Computed values

HfFe4Ge6 (I-42m) by DFT-r2SCAN -> B/G ratio 1.36, compressional wave velocity 5.34 km/s, transverse elastic wave velocity vt 3.25 km/s, Debye-averaged speed of sound 3.59 km/s, Debye temperature θD 437 K, minimum lattice thermal conductivity 1.1 W/(m·K)
tetragonal VO2 (I4/m) by r²SCAN+U -> B/G ratio 2.90, compressional wave velocity 7.52 km/s, transverse elastic wave velocity vt 3.66 km/s, Debye-averaged speed of sound 4.11 km/s, Debye temperature θD 534 K, minimum lattice thermal conductivity 1.6 W/(m·K); vs experiment: VO2 (P21/c): Debye temperature = 750 K
rhombohedral SnAl2Au4 (R-3m) by DFT-r2SCAN (remark: metallic, and in good metals electrons carry most of the heat) -> B/G ratio 4.85, compressional wave velocity 3.33 km/s, transverse elastic wave velocity vt 1.34 km/s, Debye-averaged speed of sound 1.52 km/s, Debye temperature θD 168 K, minimum lattice thermal conductivity 0.47 W/(m·K)
tetragonal ZrScLa2O (P4/mmm) by DFT-r2SCAN (remark: metallic, and in good metals electrons carry most of the heat) -> B/G ratio 1.43, compressional wave velocity 4.60 km/s, transverse elastic wave velocity vt 2.76 km/s, Debye-averaged speed of sound 3.06 km/s, Debye temperature θD 316 K, minimum lattice thermal conductivity 0.68 W/(m·K)